r2SCAN+rVV10 gives Ca3InBi2N (Immm) an interband contribution to ε_2 at 3 eV of 20 and an interband contribution to ε_2 at 5 eV of 7.3.
DFT (r2SCAN) gives Al6Sr5 (P-6m2) an interband contribution to ε_2 at 0.5 eV of 51, an interband contribution to ε_2 at 0.75 eV of 34, an interband contribution to ε_2 at 1 eV of 32, an interband contribution to ε_2 at 1.25 eV of 23, an interband contribution to ε_2 at 1.5 eV of 20 and an interband contribution to ε_2 at 2 eV of 17.